| crystal | symmetry | system | theory | remark | ²⁷Al Fermi contact coupling A_iso [MHz] | ²⁷Al anisotropic hyperfine constant b (A∥ = a + 2b) [MHz] |
|---|---|---|---|---|---|---|
| wurtzite AlN | P6₃mc | Ti–H defect pair (Ti_Al–Hᵢ), charge +1, spin 1/2, about Cs symmetry, nucleus: Al with 4 N at 1.86 to 1.98 Å and 1 H at 2.08 Å, 3.07 Å from the atom with the most spin | HSE06 hybrid DFT | this charge is never the stable one; the isotropic part lacks core polarization | 7.71 | 0.49 |
| alpha-Al2O3 | R-3c | Ga on Al's site next to N on O's site, charge +2, spin 1/2, about C1 symmetry, nucleus: Al with 5 O at 1.84 to 1.96 Å and 1 N at 2.10 Å, 2.1 Å from the atom with the most spin | HSE06 hybrid DFT | the isotropic part lacks core polarization | -15.3 | 2.33 |